With HSE06, we obtain for a monovacancy neighboring sulfur on a lattice site in c-silicon (charge +1, spin 1/2, about Cs symmetry, nucleus: Si with 4 Si at 2.35 to 2.36 Å, 5.89 Å from the atom with the most spin) (remark: the isotropic part lacks core polarization) an isotropic hyperfine interaction with the ²⁹Si nucleus of -11.4 MHz and an anisotropic part b of the silicon-29 hyperfine interaction (where A∥ = a + 2b) of -1.81 MHz.

With HSE06, we obtain for an interstitial oxygen atom neighboring fluorine replacing carbon in 4H-silicon carbide in P6₃mc (4H polytype, charge 0, spin 1/2, on the quasi-cubic site of C, about Cs symmetry, nucleus: Si with 4 C at 1.88 to 1.92 Å, 2.85 Å from the atom with the most spin, mean of 2 alike) (remark: probably depends on the cell's size; the isotropic part lacks core polarization) an isotropic hyperfine interaction with the ²⁹Si nucleus of -30.5 MHz and an anisotropic part b of the silicon-29 hyperfine interaction (where A∥ = a + 2b) of -2.54 MHz.